Calculated properties

Within ωB97X-D3(BJ), gaseous Zr(NHMe)(NMe2)3⁻ (doublet, anion of: tris(dimethylamido)(methylamido)zirconium) (remark: the ion is at best metastable) is found to have a shortest distance from the central zirconium atom to a ligand nitrogen atom of 2.114 Å, a longest center-to-ligand Zr–N distance of 2.141 Å, a smallest ∠(N–Zr–N) of 96 degrees and a ∠(N–Zr–N)_max of 150 degrees.